At the r2SCAN+rVV10 level, the reaction O-Hf(NEt2)3* + H2S → O-Hf(NEt2)2(SH)* + HNEt2 (co-reactant's ligand exchange; following O-H* + Hf(NEt2)4 → O-Hf(NEt2)3* + HNEt2; the grafted Hf is bonded to one O and one OH of the surface) on low-cristobalite SiO2(101) with 4.9 single silanol groups per square nanometre (1.63 nm² cell) (remark: this method missed its lab check on barriers; a higher saddle may lie on the way; a lower path may exist) shows an activation barrier from the adsorbed state of 0.82 eV, a transition state energy with respect to the isolated reactants of 0.35 eV and an energy barrier of the reverse surface reaction, from adsorbed products of 1.08 eV.